r2SCAN+rVV10 gives a 3-atom W cluster on Si(111), with one H on each top Si atom (lowest form found, including any reaction with the surface) (remark: this method missed its lab check; it reacts with the surface, and a lower structure may well be missing) an E$_{b}$ = [n E$_{adatom}$/slab − E$_{cluster}$/slab − (n − 1) E$_{slab}$]/n of 0.77 eV, an energy per atom relative to the bulk metal of 2.88 eV and a binding energy per atom relative to free atoms (positive = bound) of 5.47 eV.
PBEsol gives a supported W_5 cluster on hydroxylated α-Al$_{2}$O$_{3}$(0001) at a bridging-OH density of 15.3 nm⁻² (lowest-energy isomer identified, without surface reaction) (remark: the same calculation in r2SCAN+rVV10 missed its lab check; rests on an intact structure that is metastable against reacting with the surface) an E$_{b}$ = [n E$_{adatom}$/slab − E$_{cluster}$/slab − (n − 1) E$_{slab}$]/n of 4.35 eV, an energy per atom relative to the bulk metal of 3.68 eV, a binding energy per atom relative to free atoms (positive = bound) of 5.47 eV and a splitting energy into 3-atom + 2-atom adsorbed clusters of 7.08 eV.
RPBE predicts that a 2-atom Ti cluster on bare RuO2(110) (lowest form found, including any reaction with the surface) (remark: the same calculation in r2SCAN+rVV10 missed its lab check; it reacts with the surface, and a lower structure may well be missing; the slab's magnetism may be an artefact) has an E$_{b}$ = [n E$_{adatom}$/slab − E$_{cluster}$/slab − (n − 1) E$_{slab}$]/n of 0.61 eV, an energy per atom relative to the bulk metal of -3.38 eV and a binding energy per atom relative to free atoms (positive = bound) of 8.19 eV.
RPBE gives platinum cluster containing 5 atoms, supported on ruthenium(0001) (lowest-energy isomer identified, without surface reaction) (remark: the same calculation in r2SCAN+rVV10 missed its lab check; a larger cell may hold a lower, longer shape) an E$_{b}$ = [n E$_{adatom}$/slab − E$_{cluster}$/slab − (n − 1) E$_{slab}$]/n of 0.20 eV, an energy to remove one atom from the cluster as an isolated adatom of 0.34 eV, an energy per atom relative to the bulk metal of -0.01 eV, a binding energy per atom relative to free atoms (positive = bound) of 4.84 eV and a splitting energy into 3-atom + 2-atom adsorbed clusters of 0.28 eV.